First-principles data

## B-type Sc2O3 (C2/m)
DD-PBE0 results
calculated largest spacing between adjacent energy levels near the Fermi level: 5.649 eV
calculated ε(lowest unoccupied) − ε(highest occupied): 5.649 eV
lab value: Sc2O3 (Ia-3): band gap = 6.0 eV (approximate)

## ZnGePAs (I212121), S substituting for P, 1 in 8
r2SCAN meta-GGA results
calculated largest spacing between adjacent energy levels near the Fermi level: 0.702 eV
calculated ε(lowest unoccupied) − ε(highest occupied): 0.000 eV

## ScSbSe2Te (P1), neutral Sc vacancy (next to 3 Se and 3 Te), 30-atom cell
r²SCAN+D3(BJ) results
calculated largest spacing between adjacent energy levels near the Fermi level: 0.462 eV
calculated ε(lowest unoccupied) − ε(highest occupied): 0.000 eV

## BiLaO2Te (I4mm, no. 107), Pb_Bi defect, 1 in 5
B3PW91 results
calculated largest spacing between adjacent energy levels near the Fermi level: 1.611 eV
calculated ε(lowest unoccupied) − ε(highest occupied): 0.000 eV

## Fr3MnO4 (Imm2, no. 44), N_O defect (6-fold site), 1 in 16
r²SCAN+rVV10 results
calculated largest spacing between adjacent energy levels near the Fermi level: 0.946 eV
calculated ε(lowest unoccupied) − ε(highest occupied): 0.554 eV

## Al3As8In5 (R3m, no. 160), Si_As defect (site 3 of 8), 1 in 24
HSE06 hybrid DFT results
calculated largest spacing between adjacent energy levels near the Fermi level: 0.978 eV
calculated ε(lowest unoccupied) − ε(highest occupied): 0.000 eV

## LaLi2Te4Y (P2/m, no. 10), Na_Li defect (site 2 of 2), 1 in 8
DFT (PBEsol) results
calculated largest spacing between adjacent energy levels near the Fermi level: 0.911 eV
calculated ε(lowest unoccupied) − ε(highest occupied): 0.911 eV

## stannite-type Cu2Se4SnZn
HSE12 results
calculated largest spacing between adjacent energy levels near the Fermi level: 1.067 eV
calculated ε(lowest unoccupied) − ε(highest occupied): 1.067 eV
lab value: Cu2Se4SnZn (I-4): band gap = 1.0 eV (direct)